Calculated properties

compound & symmetry & case & theory & wavenumber of the lowest-lying optical phonon at the Brillouin zone centre (negative if imaginary) [1/cm] \\
\hline
C5H5NSe3 & P-1 & - & rVV10 & 25.68 \\
intermetallic TiCu$_3$Al & Cmcm & - & EAM (force field) & -43.15 \\
Ca$_6$SO$_2$I$_6$ & P-31m & - & vdW-DF-cx & 42.55 \\
intermetallic MgSc$_2$Fe & P4/mmm & +2% biaxial strain in the (001) plane & PBEsol & 122.7 \\
copper niobium antimonide (CuNb$_2$Sb$_3$) & P-4m2 & - & MACE-MPA-0 (machine-learned potential) & 18.16 \\
GeSiO$_4$ & F-43m & - & SevenNet-l3i5 (machine-learned potential) & -123.2 \\
intermetallic TaCoIrAl$_5$ & Pmm2 & - & PBEsol & 94.11 \\
indium copper bismuth antimonide (In$_2$Cu$_2$BiSb) & P-4m2 & - & LDA & 53.94 \\
potassium indium chloride (KInCl$_3$) & R-3 & - & SevenNet-l3i5 (machine-learned potential) & 45.21 \\
barium calcium phosphide (BaCaP) & P4/nmm & - & r2SCAN & 58.98 \\
Ge$_3$SeTe$_2$ & I4/mmm & - & WC & -93.96 \\
molybdenum tin selenide (Mo$_{15}$Sn$_2$Se$_{19}$) & R-3c & -3% biaxial strain in the (0001) plane, other dimensions held & r2SCAN & 24.21 \\
In$_4$Al$_2$Sb$_3$As$_3$ & P-4m2 & - & PET-MAD-S 1.6 (machine-learned potential) & 35.71 \\
Ge$_3$SnSeTe$_3$ & R3m & - & PBEsol & 50.25 \\
Sr$_2$AsF & R-3m & - & HISS & -90.95 \\
barium zirconium nitride (BaZrN$_2$) & R-3m & - & PBEsol & -31.72 \\